First-principles data

Formula, System, Theory, Remark, "Mean ICOHP per Cl-Al bond, added Cl with 1 Al neighbors [eV]", Average Cl–Al ICOBI of added Cl atoms coordinated to 1 Al
"OH-terminated amorphous Al2O3 (restructured, HCl uptake of 7.2 molecules nm⁻²)", lateral cell area of 1.11 nm², r2SCAN+rVV10, "a rebuilt layer, which a real surface needn't reach; from a provisional projection; one patch of a glass that a learned potential made", -5.89, 0.68